Task: estimate the r2SCAN shifted to the HSE06 gap result for Ca2PdNbO6 [P21/m].
Answer: principal index of refraction at λ = 589 nm with vibration direction 45° from c 2.92, b-axis refractive index at 589 nm 3.02 and real part of the refractive index at 589 nm with the electric field 42° off the a axis 4.98

Q: What does r2SCAN give for rhombohedral Hf<sub>8</sub>C<sub>5</sub>N<sub>3</sub> [R-3m]?
A: The shortest Hf–C distance is 2.29 Å and the shortest Hf–N distance is 2.31 Å.

Task: estimate the r2SCAN result for orthorhombic SrCaPdPt [Amm2].
Answer: Pd 4d orbital occupancy per atom 9.7, centroid of the occupied Pd 4d PDOS (E<sub>F</sub> = 0) -2.30 eV, Pt 5d orbital occupancy per atom 9.5 and centroid of the occupied Pt 5d PDOS (E<sub>F</sub> = 0) -2.28 eV

Task: estimate the r2SCAN result for Ti3WAl [C2/m].
Answer: Ti 3d orbital occupancy per atom 2.9, centroid of the occupied Ti 3d PDOS (E<sub>F</sub> = 0) -1.39 eV, W 5d orbital occupancy per atom 5.2, centroid of the occupied W 5d PDOS (E<sub>F</sub> = 0) -1.91 eV, Al 3p orbital occupancy per atom 2.6 and centroid of the occupied Al 3p PDOS (E<sub>F</sub> = 0) -2.53 eV